DFT (r2SCAN) predicts that Al3AuY3 (Cmcm) has a density of 5.59 g/cm³, an energy above competing phases of 67 meV/atom, a cohesive energy of 4.39 eV/atom and a states at Fermi level of 0.68 per eV per atom.
r2SCAN+rVV10 predicts that SmLuO3 (Pnma) has a density of 8.92 g/cm³ and an energy above competing phases of 18 meV/atom.
hybrid DFT (HSE06) gives Ruddlesden–Popper Sn2Ba3O7 a theoretical band gap of 3.61 eV.
DFT (r2SCAN) predicts that Hf6ON2 (P-31m) has a phonon-limited resistivity at 300 K of 109.3 μΩ cm.